Compound & Space group & Case & Theory & Remark & ⁹¹Zr anisotropic hyperfine coupling constant b (A∥ = a + 2b) [MHz] \\
\hline
monoclinic zirconia & P2$_1$/c & lanthanum-for-zirconium substitution (LaZr), charge 0, spin 1/2, about C1 symmetry, nucleus: Zr with 7 O at 2.03 to 2.33 Å, 3.93 Å from the atom with the most spin & DFT-HSE06 & a lower, rearranged state exists; the isotropic part lacks core polarization & -3.74 \\